Compound; Case; Theory; Remark; Result
non-crystalline Ga-Zn oxide of metal composition Ga:Zn = 5:1; "O atom (bonded to 3 Ga; 3.88 Å from the defect) at an O vacancy holding one H (charge +1; as H on metal; the missing O was bonded to 3 Ga; nearest metals Ga at 1.7 Å, Ga at 2.7 Å, Ga at 2.8 Å, Ga at 3.1 Å and Ga at 3.4 Å)"; r2SCAN; "such values missed their lab check; a learned potential made the glass"; "quadrupole coupling C_Q of ¹⁷O 2.59 MHz; field-gradient asymmetry η 0.57"
amorphous multicomponent oxide with In, Ga and Zn cations in a mole ratio of 3:2:1; "O atom (bonded to 3 In and 1 Ga; 3.90 Å from the defect) at an O vacancy holding one H (charge +1; as H on metal; the missing O was bonded to 1 In, 1 Ga and 1 Zn; nearest metals Ga at 1.8 Å, In at 2.1 Å, Zn at 2.3 Å, Ga at 3.1 Å and In at 3.7 Å)"; r2SCAN; "such values missed their lab check; a learned potential made the glass; the sign means little, as η is near 1"; "quadrupole coupling C_Q of ¹⁷O 2.33 MHz; field-gradient asymmetry η 0.90"
non-crystalline In-Ga oxide of metal composition In:Ga = 1:1; "O atom (bonded to 1 In and 2 Ga; 2.89 Å from the defect) at an O vacancy holding one H (charge -1; as H on metal; the missing O was bonded to 3 In and 1 Ga; nearest metals Ga at 1.5 Å, In at 2.4 Å, In at 2.4 Å, In at 2.5 Å and Ga at 3.6 Å)"; LAK on r2SCAN geometries; "such values missed their lab check; a learned potential made the glass; it may ionize in a larger cell; metals trap two of the electrons, and in HSE06 such forms are almost never as stable as charge +1"; quadrupole coupling C_Q of ¹⁷O 4.32 MHz
amorphous In-Ga-Zn oxide (In:Ga:Zn = 1:3:2); O atom (bonded to 2 Ga and 1 Zn at 1.83 to 2.00 Å), defect-free, quenched sample 8; LAK on r2SCAN geometries; "such values missed their lab check; a learned potential made the glass"; quadrupole coupling C_Q of ¹⁷O -4.03 MHz
amorphous form of InGaZnO4; "O atom (bonded to 1 In and 3 Zn; 3.23 Å from the defect) at an O vacancy with one H 2.3 Å away (charge -1; as H on metal; the missing O was bonded to 1 In and 2 Ga; the metals nearest to the vacant site are Ga at 1.5 Å, Zn at 1.6 Å, Zn at 2.3 Å, Ga at 2.5 Å and Ga at 3.0 Å)"; HSE06 on r2SCAN geometries; "such values missed their lab check; a learned potential made the glass; metals trap two of the electrons, and in HSE06 such forms are almost never as stable as charge +1"; quadrupole coupling C_Q of ¹⁷O -1.83 MHz
non-crystalline In-Zn oxide of metal composition In:Zn = 2:1; O atom (bonded to 3 In at 2.03 to 2.18 Å), undefected host, quenched structure no. 5; LAK on r2SCAN geometries; "such values missed their lab check; a learned potential made the glass"; quadrupole coupling C_Q of ¹⁷O 2.35 MHz
non-crystalline In-Zn oxide of metal composition In:Zn = 5:1; O atom (bonded to 3 In and 1 Zn at 2.15 to 2.20 Å), undefected host, quenched structure no. 4; r2SCAN with semicore states; "such values missed their lab check; a learned potential made the glass"; quadrupole coupling C_Q of ¹⁷O 2.79 MHz
amorphous In-Ga oxide (In:Ga = 2:1); O atom (bonded to 4 In at 2.09 to 2.46 Å), defect-free, quenched sample 6; r2SCAN with semicore states; "such values missed their lab check; a learned potential made the glass"; quadrupole coupling C_Q of ¹⁷O -2.80 MHz
non-crystalline In-Zn oxide of metal composition In:Zn = 1:5; "O atom (bonded to 4 Zn; 3.33 Å from the defect) at an O vacancy with one H 2.7 Å away (charge -1; as H on metal; the missing O was bonded to 4 Zn; the metals nearest to the vacant site are Zn at 1.6 Å, Zn at 1.7 Å, Zn at 1.7 Å, Zn at 2.8 Å and Zn at 3.1 Å)"; r2SCAN; "such values missed their lab check; a learned potential made the glass; metals trap two of the electrons, and in HSE06 such forms are almost never as stable as charge +1"; "quadrupole coupling C_Q of ¹⁷O 0.64 MHz; field-gradient asymmetry η 0.79"
amorphous In-Ga-Zn oxide (In:Ga:Zn = 1:4:1); O atom (bonded to 2 In and 2 Ga at 1.89 to 2.47 Å), defect-free, quenched sample 8; r2SCAN with semicore states; "such values missed their lab check; a learned potential made the glass"; quadrupole coupling C_Q of ¹⁷O 3.81 MHz
amorphous In-Ga oxide (In:Ga = 1:5); "O atom (neighbours Ga at 1.84 Å (which has 4 O), In at 2.13 Å (5 O), In at 2.18 Å (6 O); 2.51 Å from the defect) at an O vacancy (charge 0; the missing O was bonded to 1 In and 2 Ga; nearest metals Ga at 1.5 Å, Ga at 1.7 Å, In at 2.2 Å, Ga at 3.5 Å and Ga at 3.6 Å)"; LAK on r2SCAN geometries; "such values missed their lab check; a learned potential made the glass; the sign means little, as η is near 1"; "quadrupole coupling C_Q of ¹⁷O 3.51 MHz; field-gradient asymmetry η 0.91"
non-crystalline Ga-Zn oxide of metal composition Ga:Zn = 2:1; "O atom (bonded to 3 Ga and 1 Zn; 3.74 Å from the defect) at an O vacancy holding two H (charge 0; as two H on metals; the missing O was bonded to 2 Ga and 1 Zn; nearest metals Ga at 1.7 Å, Ga at 1.9 Å, Zn at 2.0 Å, Zn at 3.0 Å and Ga at 3.1 Å)"; LAK on r2SCAN geometries; "such values missed their lab check; a learned potential made the glass"; quadrupole coupling C_Q of ¹⁷O 1.94 MHz
amorphous multicomponent oxide with In, Ga and Zn cations in a mole ratio of 2:1:3; "O atom (bonded to 2 In and 1 Zn; 3.47 Å from the defect) at an O vacancy holding one H (charge -1; as H on metal; the missing O was bonded to 3 In; nearest metals In at 2.1 Å, In at 2.6 Å, In at 2.6 Å, Ga at 2.6 Å and Ga at 3.1 Å)"; LAK on r2SCAN geometries; "such values missed their lab check; a learned potential made the glass; the structure isn't a minimum in HSE06; it may ionize in a larger cell; metals trap two of the electrons, and in HSE06 such forms are almost never as stable as charge +1"; quadrupole coupling C_Q of ¹⁷O 4.79 MHz
amorphous Ga-Zn oxide (Ga:Zn = 1:1); "O atom (bonded to 1 Ga and 2 Zn; 3.08 Å from the defect) at an O vacancy (charge 0; the missing O was bonded to 1 Ga and 3 Zn; nearest metals Zn at 1.6 Å, Ga at 1.6 Å, Zn at 1.8 Å, Ga at 3.0 Å and Zn at 3.0 Å)"; r2SCAN; "such values missed their lab check; a learned potential made the glass"; "quadrupole coupling C_Q of ¹⁷O -5.89 MHz; field-gradient asymmetry η 0.77"
amorphous multicomponent oxide with In, Ga and Zn cations in a mole ratio of 1:2:1; "O atom (bonded to 3 Ga; 1.70 Å from the defect) at interstitial H (charge -1; as a hydroxyl; nearest metals Zn at 2.5 Å, Zn at 2.5 Å, Ga at 2.6 Å, Ga at 2.6 Å and Ga at 2.9 Å)"; r2SCAN; "such values missed their lab check; a learned potential made the glass; metals trap two of the electrons, and in HSE06 such forms are almost never as stable as charge +1; includes a lasting rearrangement of the glass"; "quadrupole coupling C_Q of ¹⁷O 4.68 MHz; field-gradient asymmetry η 0.66"
non-crystalline Ga-Zn oxide of metal composition Ga:Zn = 1:2; O atom (bonded to 2 Ga and 1 Zn at 1.84 to 1.98 Å), undefected host, quenched structure no. 5; r2SCAN with semicore states; "such values missed their lab check; a learned potential made the glass"; quadrupole coupling C_Q of ¹⁷O 5.16 MHz
amorphous multicomponent oxide with In, Ga and Zn cations in a mole ratio of 1:3:6; "O atom (bonded to 1 Ga and 3 Zn; 2.86 Å from the defect) at an O vacancy holding one H (charge -1; as H on metal; the missing O was bonded to 1 Ga and 2 Zn; nearest metals Ga at 1.8 Å, Zn at 1.9 Å, Zn at 2.5 Å, Ga at 2.9 Å and Zn at 3.4 Å)"; LAK on r2SCAN geometries; "such values missed their lab check; a learned potential made the glass; it may ionize in a larger cell; metals trap two of the electrons, and in HSE06 such forms are almost never as stable as charge +1"; quadrupole coupling C_Q of ¹⁷O -1.93 MHz
non-crystalline In-Zn oxide of metal composition In:Zn = 1:3; "O atom (bonded to 2 In and 2 Zn; 3.17 Å from the defect) at an O vacancy holding one H (charge +1; as H on metal; the missing O was bonded to 1 In and 3 Zn; nearest metals Zn at 1.8 Å, Zn at 2.0 Å, In at 2.4 Å, Zn at 2.5 Å and Zn at 3.0 Å)"; r2SCAN; "such values missed their lab check; a learned potential made the glass"; "quadrupole coupling C_Q of ¹⁷O -3.13 MHz; field-gradient asymmetry η 0.37"
amorphous form of Ga2O3; "O atom (bonded to 3 Ga; 3.23 Å from the defect) at an O vacancy holding one H (charge -1; as H on metal; the missing O was bonded to 3 Ga; nearest metals Ga at 1.4 Å, Ga at 1.5 Å, Ga at 2.6 Å, Ga at 2.8 Å and Ga at 3.4 Å)"; r2SCAN; "such values missed their lab check; a learned potential made the glass; the structure isn't a minimum in HSE06; metals trap two of the electrons"; "quadrupole coupling C_Q of ¹⁷O 5.28 MHz; field-gradient asymmetry η 0.34"
amorphous multicomponent oxide with In, Ga and Zn cations in a mole ratio of 5:1:3; "O atom (bonded to 1 Ga and 2 Zn; 2.87 Å from the defect) at interstitial H (charge -1; as a hydroxyl; nearest metals Zn at 2.5 Å, Zn at 2.8 Å, In at 2.8 Å, In at 2.8 Å and Zn at 2.8 Å)"; r2SCAN; "such values missed their lab check; a learned potential made the glass; it may ionize in a larger cell; metals trap two of the electrons, and in HSE06 such forms are almost never as stable as charge +1; includes a lasting rearrangement of the glass"; "quadrupole coupling C_Q of ¹⁷O 4.73 MHz; field-gradient asymmetry η 0.23"
amorphous In2O3; O atom (bonded to 3 In at 2.09 to 2.17 Å), defect-free, quenched sample 5; LAK on r2SCAN geometries; "such values missed their lab check; a learned potential made the glass"; quadrupole coupling C_Q of ¹⁷O 3.75 MHz
amorphous In-Ga oxide (In:Ga = 1:2); "O atom (bonded to 2 In and 1 Ga; 3.08 Å from the defect) at an O vacancy with one H 3.6 Å away (charge -1; as H on metal; the missing O was bonded to 1 In and 2 Ga; the metals nearest to the vacant site are In at 1.5 Å, Ga at 1.7 Å, In at 2.5 Å, Ga at 3.0 Å and Ga at 3.3 Å)"; r2SCAN; "such values missed their lab check; a learned potential made the glass; metals trap two of the electrons, and in HSE06 such forms are almost never as stable as charge +1"; "quadrupole coupling C_Q of ¹⁷O 5.69 MHz; field-gradient asymmetry η 0.34"
amorphous In-Zn oxide (In:Zn = 1:2); "O atom (bonded to 1 In and 3 Zn; 3.41 Å from the defect) at interstitial H (charge -1; as H on metal; nearest metals Zn at 1.6 Å, Zn at 1.7 Å, In at 2.8 Å, Zn at 2.8 Å and Zn at 3.3 Å)"; HSE06 on r2SCAN geometries; "such values missed their lab check; a learned potential made the glass; usually not the lowest form at this charge"; quadrupole coupling C_Q of ¹⁷O 1.02 MHz
non-crystalline In-Zn oxide of metal composition In:Zn = 1:1; "O atom (bonded to 3 In and 1 Zn; 3.86 Å from the defect) at an O vacancy with one H 2.3 Å away (charge -1; as H on metal; the missing O was bonded to 1 In and 3 Zn; the metals nearest to the vacant site are In at 1.9 Å, Zn at 2.0 Å, Zn at 2.2 Å, Zn at 2.2 Å and In at 3.0 Å)"; LAK on r2SCAN geometries; "such values missed their lab check; a learned potential made the glass; it may ionize in a larger cell; metals trap two of the electrons, and in HSE06 such forms are almost never as stable as charge +1"; quadrupole coupling C_Q of ¹⁷O -2.93 MHz
amorphous multicomponent oxide with In, Ga and Zn cations in a mole ratio of 4:1:1; "O atom (bonded to 3 In and 1 Zn; 3.43 Å from the defect) at an O vacancy holding one H (charge +1; as H on metal; the missing O was bonded to 3 In; nearest metals In at 2.1 Å, In at 2.2 Å, In at 2.2 Å, In at 3.0 Å and In at 3.5 Å)"; r2SCAN; "such values missed their lab check; a learned potential made the glass"; "quadrupole coupling C_Q of ¹⁷O -3.03 MHz; field-gradient asymmetry η 0.81"
amorphous multicomponent oxide with In, Ga and Zn cations in a mole ratio of 10:1:1; "O atom (bonded to 2 Ga and 1 Zn; 2.69 Å from the defect) at interstitial H (charge +1; as a hydroxyl; nearest metals Zn at 2.5 Å, In at 2.7 Å, In at 2.8 Å, In at 2.8 Å and In at 3.4 Å)"; LAK on r2SCAN geometries; "such values missed their lab check; a learned potential made the glass"; quadrupole coupling C_Q of ¹⁷O 3.38 MHz
amorphous multicomponent oxide with In, Ga and Zn cations in a mole ratio of 5:1:6; "O atom (bonded to 3 In and 1 Zn; 2.99 Å from the defect) at an O vacancy with one H 2.7 Å away (charge -1; as H on metal; the missing O was bonded to 1 In, 1 Ga and 1 Zn; the metals nearest to the vacant site are Ga at 1.6 Å, Zn at 1.7 Å, In at 2.3 Å, Zn at 3.2 Å and Zn at 3.7 Å)"; r2SCAN; "such values missed their lab check; a learned potential made the glass; it may ionize in a larger cell; metals trap two of the electrons, and in HSE06 such forms are almost never as stable as charge +1"; "quadrupole coupling C_Q of ¹⁷O 4.15 MHz; field-gradient asymmetry η 0.24"
non-crystalline In-Ga oxide of metal composition In:Ga = 3:1; "O atom (neighbours Ga at 1.86 Å (which has 4 O), Ga at 1.94 Å (5 O), In at 2.23 Å (3 O); 2.61 Å from the defect) at an O vacancy with one H 2.6 Å away (charge -1; as H on metal; the missing O was bonded to 3 In; the metals nearest to the vacant site are In at 1.6 Å, In at 2.2 Å, In at 2.5 Å, In at 2.8 Å and Ga at 3.0 Å)"; LAK on r2SCAN geometries; "such values missed their lab check; a learned potential made the glass; it may ionize in a larger cell; metals trap two of the electrons, and in HSE06 such forms are almost never as stable as charge +1"; "quadrupole coupling C_Q of ¹⁷O 4.73 MHz; field-gradient asymmetry η 0.25"
amorphous multicomponent oxide with In, Ga and Zn cations in a mole ratio of 2:3:1; "O atom (bonded to 2 Ga and 1 Zn; 2.14 Å from the defect) at interstitial H (charge -1; as a hydroxyl; nearest metals Zn at 2.4 Å, Zn at 2.5 Å, In at 2.6 Å, Ga at 2.9 Å and Ga at 3.3 Å)"; HSE06 on r2SCAN geometries; "such values missed their lab check; a learned potential made the glass; metals trap two of the electrons, and in HSE06 such forms are almost never as stable as charge +1; includes a lasting rearrangement of the glass"; quadrupole coupling C_Q of ¹⁷O 5.21 MHz
amorphous multicomponent oxide with In, Ga and Zn cations in a mole ratio of 4:2:3; "O atom (bonded to 2 In and 2 Zn; 3.38 Å from the defect) at an O vacancy with one H 3.4 Å away (charge -1; as H on metal; the missing O was bonded to 1 In, 1 Ga and 2 Zn; the metals nearest to the vacant site are In at 1.4 Å, In at 2.1 Å, In at 2.1 Å, Zn at 3.0 Å and Ga at 3.4 Å)"; LAK on r2SCAN geometries; "such values missed their lab check; a learned potential made the glass; metals trap two of the electrons, and in HSE06 such forms are almost never as stable as charge +1"; quadrupole coupling C_Q of ¹⁷O -1.78 MHz